DFT results

Task: estimate the DFT (PBEsol) result for Al5As4Sb in #160.
Answer: me* 0.32 mₑ

Task: estimate the r2SCAN meta-GGA result for the (100) surface of NbNi3 in Pmmn (6.4 Å film).
Answer: DOS within ~0.2 eV of EF 0.473 states/eV per atom

Q: What does PET-OMat-S+D3(BJ) (machine-learned potential) give for Mg4Se3Te(010) surface in #8 (6.5 Å thick layer)?
A: The specific surface energy is 0.55 J m-2.

Task: estimate the RPBE result for the (100) surface of TeO3 in Pnma (7.9 Å film) (remark: doubtful: it includes the strain energy of another functional's geometry).
Answer: specific surface energy 0.89 J m-2